Computed values

clean surface of InGaZnO₄ in the amorphous phase, C atom (in C2H3O2; bonded to 2 O and C) of reacted acetic acid (split into C2H3O2 (on In and Zn) and H (on O)), coverage 0.86 per nm² by HSE06 ΔSCF on r2SCAN+rVV10 geometries (remark: its lab check passed, but had no case like this; one small patch, and a learned potential made the glass; other products may be lower; less sure, as electrons probably drifted into a level that the hole pulls down) => C 1s binding energy (referenced to the vacuum level of the adsorbate-free surface, calibrated to one measured line) 295.13 eV
solid Ga(C9H11F6N2O)(Me)2 (C9H11F6N2O has SMILES CN(C)CCN=C(C=C([O-])C(F)(F)F)C(F)(F)F), molecular crystal, space group P21/c, 4 formula units per primitive cell, hypothetical packing copied from the In analogue, an ordered model of a disordered crystal by r2SCAN+rVV10//rev-vdW-DF2 (remark: the same calculation in rev-vdW-DF2 missed its lab check on differences between like compounds) => static sublimation energy without vibrational contributions 118.9 kJ/mol, sublimation enthalpy ΔH_sub at 298 K 112.7 kJ/mol
an O vacancy in amorphous In-Ga-Zn oxide (In:Ga:Zn = 4:1:1), 23 sampled sites that can trap electrons, Fermi level at the conduction band minimum by r2SCAN (remark: a learned potential made the glass; not checked against measurements) => fraction of sites where charge state +2 has the lowest formation energy 100 %
N(ads) on Rh(111) with an existing NH coverage of 6.0 nm⁻², 1.01 nm² cell by rev-vdW-DF2 (remark: this method missed its lab check on clean surfaces; the layer rearranges into a higher form than its reference, and a lower one may exist) => ΔE_f [NH₃(g)/H₂(g) reference] 0.93 eV, adsorption energy difference from the bare surface (positive if weaker) 0.58 eV
Cl dopant at the O site of amorphous Ga-Zn-O with cation ratio Ga:Zn = 1:5, at an O site originally bonded to Zn at 1.90 Å, Zn at 1.95 Å, Zn at 1.99 Å, Zn at 2.06 Å, Fermi level at the conduction band minimum, against ½Cl2 and ½O2 by DD-PBE0 (remark: a learned potential made the glass; not checked against measurements; one site in one model) => energy required to form the defect in charge state +1 2.18 eV
oxidation of the Si-Si bond in the silicon cluster model SiH₂(OH)-Si(OH)₃ by H₂O₂ in aqueous solution, 3 further explicit waters, etchant at 1 mol/L, multistep oxidation by ωB97M-V/C-PCM//B3LYP-D4 (remark: this method missed its lab check; in ωB97M-V/SMD it lies below a neighboring minimum, so is no barrier from that side) => Gibbs free energy of the first transition state (Si-O bond formation and 2 H transfers) relative to the separated reactants at 25 °C 80.6 kJ/mol
gas-phase abstraction pathway from MoF₅ + SiH₃ to MoF₄ + SiH₃F by ωB97X-D3(BJ) => Hirshfeld charge of Mo in the first product 1.01 e, Si–F internuclear separation for the new bond in the second-listed product 1.61 angstrom, Mayer bond order of the new Si-F bond in the second product 1.06, Si Hirshfeld charge (product 2) 0.43 e
thermal ALD of Al3Ta on Al-terminated Al3Ta(110) from Ta(CH3)3Cl2, then Al(CH3CH(CH2)CH3)3, doses: 10 Pa for 2 s then 100 Pa for 10 s, with 5 s purges by a mean-field microkinetic model on rev-vdW-DF2 (worse than guessing on published processes) (remark: this model missed its lab check; growth from the precursor alone may be false; the model has no sink for the precursor's carbon, so any that stays limits growth; saturation is unsure, as dense layers rebuild the surface; the cycles deposit an excess of the co-reactant's metal, off the film's composition, with solid C favoured; the co-reactant alone keeps depositing its own metal) => net growth per cycle of aluminum at a deposition temperature of 200 °C 17000 atoms/nm², net growth per cycle of tantalum at a deposition temperature of 200 °C 3.0 atoms/nm²
C at the coincidence-site-lattice interface Ru(0001)/bcc Ta(110), one solute atom per 0.76 nm², matched at 6:5 surface cells, rotated by 19.5°, Ta strained by 0.2% and -1.8% by r2SCAN (remark: this method missed its lab check; an idealized interface, with no sites tried inside the Ta; the conductor would break within itself first) => Rice-Wang strengthening energy per solute atom (positive = strengthening, negative = embrittling), solute remaining on the Ta surface -1.14 eV, change in work of separation per unit area (solute on the Ta fracture surface) -0.24 J m-2
low quartz (SiO₂), V_Si–Hᵢ pair, charge -2, spin 1/2, about C1 symmetry, nucleus: Si with 4 O at 1.58 to 1.64 Å, 3.71 Å from the atom with the most spin by HSE06 (remark: the isotropic part lacks core polarization) => ²⁹Si HFC A_xx (principal value of smallest magnitude) -11.8 MHz, ²⁹Si principal hyperfine coupling constant (intermediate in magnitude) -12.2 MHz, ²⁹Si principal hyperfine coupling constant of largest magnitude -16.8 MHz
otherwise H-terminated Si(110), band of the wag of BH2 bonded to Si (one mode per cell) at the reacting site after the step BH3(g) → BH2* + H* (at two bonded surface atoms (bare Si and bare Si)), 1.3 nm² cell by rev-vdW-DF2 (remark: the product may have lower forms) => harmonic wavenumber 839 cm^-1
amorphous indium gallium zinc oxide with an atomic ratio of In:Ga:Zn = 3:2:1, O atom (bonded to 1 In, 2 Ga and 1 Zn; to 2 Ga and 1 Zn without the defect; 2.78 Å from the defect) at interstitial H (charge -1; as a hydroxyl; nearest metals Ga at 2.4 Å, Zn at 2.6 Å, In at 2.7 Å, Ga at 2.8 Å and In at 2.9 Å) by r2SCAN (remark: such values missed their lab check; a learned potential made the glass; it may ionize in a larger cell; metals trap two of the electrons, and in HSE06 such forms are almost never as stable as charge +1; the sign means little, as η is near 1) => C_Q(¹⁷O) 2.87 MHz, EFG tensor asymmetry 0.95